Simulation summary

[r2SCAN ΔSCF on r2SCAN+rVV10 geometries] bare Co(0001), surface Co atom (bonded to 9 Co, and to I of the adsorbate; 0.1 Å above the adsorbate-free surface's top heavy atom; one of 2 alike) beside intact adsorbed EtI, coverage 1.19 per nm² (remark: its lab check passed, but had no case like this; its calibration, in a metal, may not carry over; at best metastable, as a reacted form is lower; about the mean of a spin-split line): Co 2p3/2 core-level binding energy relative to E_F (calibrated against one experimental peak) = 778.27 eV
[r2SCAN ΔSCF on r2SCAN+rVV10 geometries] pristine α-Al2O3(0001), Co atom (in C11H10Co2O5; bonded to 5 C and Co, and to Al of the surface) of the adsorbed product of the step CCTBA → CO* + C11H10Co2O5* (CCTBA dissociates at its Co-C bond), surface coverage 0.73 nm⁻² (remark: its lab check passed, but had no case like this; its calibration, in a metal, may not carry over; the product may have lower forms; less sure for a transition metal in a compound): Co 2p3/2 binding energy (referenced to the vacuum level of the adsorbate-free surface, calibrated to one measured line) = 785.86 eV